Calculated properties

With r2SCAN, we obtain for the double Shockley stacking fault (6,2) on (0001) in SiC [P63mc] (4H polytype, Zhdanov numbers counted towards the Si face, under 3% tensile strain along the plane's normal, counting the work against that constant stress) (remark: not checked against measurements) a planar fault energy of 22.8 mJ/m².